Ca6SeTeS4 (C2, #5) by PBEsol => formation energy -2.07 eV per atom
Mg2CdZnSe3S (Cm, #8) by PET-OMAD-S (machine-learned potential) => formation energy -0.95 eV per atom
Na2La4Ta2S11O (P1, #1) by BEEF-vdW (remark: doubtful: it includes the strain energy of another functional's geometry) => formation energy -1.82 eV per atom
CaH2 (P42/mnm) by PBEsol+D3 => formation energy -0.58 eV per atom [expt.: CaH2 (orthorhombic, Pnma): formation enthalpy -181.5 kJ/mol]
In4P3As (R-3m, #166) by r2SCAN => formation energy -0.11 eV per atom
Ti4AgAl3 (I4/mmm, #139) by LDA => formation energy -0.34 eV per atom
Sn4GeS4Se6 (P3m1, #156) by LDA (remark: doubtful: it includes the strain energy of another functional's geometry) => formation energy -0.33 eV per atom
CuInAl4O8 (F-43m, #216) by r2SCAN => formation energy -2.66 eV per atom
Al3SiCN3 (Pm, #6) by PET-OMat-S (machine-learned potential) => formation energy -1.11 eV per atom
ilmenite-type cadmium metastannate by r2SCAN+rVV10 => formation energy -1.71 eV per atom
PbRuF6 (R-3, #148) by BEEF-vdW (remark: doubtful: it includes the strain energy of another functional's geometry) => formation energy -2.10 eV per atom
Ta2RuN (P-6m2, #187) by r2SCAN+rVV10 => formation energy -0.57 eV per atom